First-principles data

compound, symmetry, system, theory, remark, phononic thermal conductivity k_ph at 200 K [W m⁻¹ K⁻¹], phononic thermal conductivity k_ph at 400 K [W m⁻¹ K⁻¹], phononic thermal conductivity k_ph at 600 K [W m⁻¹ K⁻¹]
zinc-blende BP, F-43m, "H on P's site, charge +2, H relaxed off the site, no free-carrier scattering, 1e20 defects/cm³", HSE06 (partly with r2SCAN force constants) + T-matrix and Boltzmann transport, "the same calculation in r2SCAN missed its lab check on dopants that give free carriers; from a small supercell, whose images affect the defect strongly", 219, 113, 84.9
sapphire (aluminium oxide), -, "carbon substitutional on oxygen, 1×10^20 uncharged defects per cm³, each with 2 unpaired electrons, mean over directions", r2SCAN + T-matrix and Boltzmann transport, this method missed its lab check; leaves out scattering by the defect's spin or reorientation, 69.4, 25.8, 16.6
monoclinic zirconium oxide, "P2_1/c, No. 14", "carbon substitutional on oxygen, threefold-coordinated O site, -2 charge state, free-carrier scattering neglected, defect concentration 1×10²⁰ cm⁻³, directionally averaged", r2SCAN + T-matrix and Boltzmann transport, this method missed its lab check on dopants that give free carriers; the defect's scattering is probably a little low; the host's anharmonic force constants fit less well than usual, 14.2, 7.31, 5.16
rutile tin(IV) oxide, -, "arsenic substitutional on oxygen, q = +5, As relaxed into a vacancy–As_i-like complex, phonon–electron scattering omitted, n_def = 1 × 10^20 cm^-3, directional avg.", r2SCAN + T-matrix and Boltzmann transport, this method missed its lab check on dopants that give free carriers; the defect's scattering is probably a little low; its structure depends on the supercell's size, 25.9, 16.2, 12.2